Simulation summary

formula & space group & method & result \\
\hline
Ni$_{8}$P & I4/mmm & r2SCAN & Ni 3d projected DOS at the Fermi level (states/eV per Ni atom) 0.81; P 3p projected DOS at the Fermi level (states/eV per P atom) 0.26 \\
ScNb$_{5}$Mo$_{6}$ & Immm & r2SCAN & Sc 3d projected DOS at the Fermi level (states/eV per Sc atom) 0.98; Nb 4d projected DOS at the Fermi level (states/eV per Nb atom) 0.45; Mo 4d projected DOS at the Fermi level (states/eV per Mo atom) 0.96 \\
ScNi & Pm$\bar{3}$m & r2SCAN & Sc 3d projected DOS at the Fermi level (states/eV per Sc atom) 0.53; Ni 3d projected DOS at the Fermi level (states/eV per Ni atom) 0.45 \\
BaLa$_{4}$Al$_{5}$ & P4/mmm & r2SCAN & Ba 5d projected DOS at the Fermi level (states/eV per Ba atom) 0.66; La 5d projected DOS at the Fermi level (states/eV per La atom) 0.40; La 4f projected DOS at the Fermi level (states/eV per La atom) 0.057; Al 3p projected DOS at the Fermi level (states/eV per Al atom) 0.26 \\
Ti4MoRh3 & I4/mmm & r2SCAN & Ti 3d projected DOS at the Fermi level (states/eV per Ti atom) 0.58; Mo 4d projected DOS at the Fermi level (states/eV per Mo atom) 0.22; Rh 4d projected DOS at the Fermi level (states/eV per Rh atom) 0.43 \\
CuMnHfS$_{4}$ & Imma & r2SCAN & Cu 3d projected DOS at the Fermi level (states/eV per Cu atom) 0.074; Mn 3d projected DOS at the Fermi level (states/eV per Mn atom) 0.14; Hf 5d projected DOS at the Fermi level (states/eV per Hf atom) 0.042; S 3p projected DOS at the Fermi level (states/eV per S atom) 0.075 \\
Sc$_{2}$PtGe$_{2}$ & P4/mbm & r2SCAN & Sc 3d projected DOS at the Fermi level (states/eV per Sc atom) 0.64; Pt 5d projected DOS at the Fermi level (states/eV per Pt atom) 0.23; Ge 4s projected DOS at the Fermi level (states/eV per Ge atom) 0.026; Ge 4p projected DOS at the Fermi level (states/eV per Ge atom) 0.11 \\
Y$_{4}$Ni$_{4}$In & C2/m & r2SCAN & Y 4d projected DOS at the Fermi level (states/eV per Y atom) 0.75; Ni 3d projected DOS at the Fermi level (states/eV per Ni atom) 0.50; In 5s projected DOS at the Fermi level (states/eV per In atom) 0.028; In 5p projected DOS at the Fermi level (states/eV per In atom) 0.72 \\
Mg6Ag5In & Immm & r2SCAN & Ag 4d projected DOS at the Fermi level (states/eV per Ag atom) 0.024; In 5s projected DOS at the Fermi level (states/eV per In atom) 0.073; In 5p projected DOS at the Fermi level (states/eV per In atom) 0.45 \\
La$_{3}$Ir$_{2}$Ge$_{7}$ & Cmmm & r2SCAN & La 5d projected DOS at the Fermi level (states/eV per La atom) 0.47; La 4f projected DOS at the Fermi level (states/eV per La atom) 0.12; Ir 5d projected DOS at the Fermi level (states/eV per Ir atom) 0.60; Ge 4s projected DOS at the Fermi level (states/eV per Ge atom) 0.055; Ge 4p projected DOS at the Fermi level (states/eV per Ge atom) 0.36 \\
Ba7Pd5 & C2/m & r2SCAN & Ba 5d projected DOS at the Fermi level (states/eV per Ba atom) 0.56; Pd 4d projected DOS at the Fermi level (states/eV per Pd atom) 0.044 \\
CaCu$_{2}$GaAl & P4/nmm & r2SCAN & Ca 3d projected DOS at the Fermi level (states/eV per Ca atom) 0.47; Cu 3d projected DOS at the Fermi level (states/eV per Cu atom) 0.10; Ga 4s projected DOS at the Fermi level (states/eV per Ga atom) 0.051; Ga 4p projected DOS at the Fermi level (states/eV per Ga atom) 0.46; Al 3p projected DOS at the Fermi level (states/eV per Al atom) 0.66 \\